Calculated properties

According to r2SCAN+rVV10, C14H19NO (C2, monoclinic) has a formation enthalpy of -0.15 eV atom⁻¹.

According to r2SCAN+U, Bi3Mn2Sb3O14 (R-3m, rhombohedral) has a formation enthalpy of -1.70 eV atom⁻¹.

According to r²SCAN, Ba2NiPdZn6 (Fm-3m, cubic) has a formation enthalpy of -0.29 eV atom⁻¹.

At the r²SCAN level, Cu2ZnO4 (I41/amd, tetragonal) shows a formation enthalpy of -0.90 eV atom⁻¹.

According to r²SCAN, Ba5Re3O15F (P63cm, hexagonal) has a formation enthalpy of -2.64 eV atom⁻¹.

According to r²SCAN, Cs3BaMg2F9 (P-3m1, trigonal) has a formation enthalpy of -3.53 eV atom⁻¹.

According to r²SCAN, CrPdPt6 (P4/mmm, tetragonal) has a formation enthalpy of -0.20 eV atom⁻¹.

At the r²SCAN level, Ni5Pt (P-62m, hexagonal) shows a formation enthalpy of 0.00 eV atom⁻¹.

At the r²SCAN level, AgAu2Sn6 (C2/m) shows a formation enthalpy of 0.02 eV atom⁻¹.

At the r²SCAN level, LaZnSi (P63/mmc, hexagonal) shows a formation enthalpy of -0.73 eV atom⁻¹.

At the r2SCAN+U level, SrCaMnWO6 (F-43m, cubic) shows a formation enthalpy of -2.69 eV atom⁻¹.

According to r²SCAN, Ba3Rh3In2 (Pnma, orthorhombic) has a formation enthalpy of -0.42 eV atom⁻¹.

At the r²SCAN level, Ag5Au6Ga (Immm, orthorhombic) shows a formation enthalpy of -0.08 eV atom⁻¹.

At the r²SCAN level, La3PdGa3Ge2 (P-62m, hexagonal) shows a formation enthalpy of -0.81 eV atom⁻¹.

At the r2SCAN+rVV10 level, Ba6Te3SeS2 (C2/m, monoclinic) shows a formation enthalpy of -2.25 eV atom⁻¹.

According to r2SCAN+rVV10, CsDyBeSe3 (P21/m, monoclinic) has a formation enthalpy of -1.64 eV atom⁻¹.

At the r²SCAN level, W2Ru6B (Fm-3m, cubic) shows a formation enthalpy of -0.11 eV atom⁻¹.

At the r²SCAN level, GdYO2(OH)2 (Pm, monoclinic) shows a formation enthalpy of -2.82 eV atom⁻¹.

According to r2SCAN+rVV10, NaAg2SbCl6 (R3) has a formation enthalpy of -1.10 eV atom⁻¹.

At the r2SCAN+U level, Ag3MnO4 (C2/m, monoclinic) shows a formation enthalpy of -0.78 eV atom⁻¹.

According to r2SCAN+U, Ba5Y8Ni4O21 (I4/m, tetragonal) has a formation enthalpy of -3.13 eV atom⁻¹.

At the r2SCAN+U+rVV10 level, CsNpVCl6 (P312, trigonal) shows a formation enthalpy of -2.09 eV atom⁻¹.

According to r2SCAN+rVV10, C12H12BrIO2 (P-1, triclinic) has a formation enthalpy of -0.13 eV atom⁻¹.

According to r2SCAN+rVV10, K7US6 (R3) has a formation enthalpy of -1.43 eV atom⁻¹.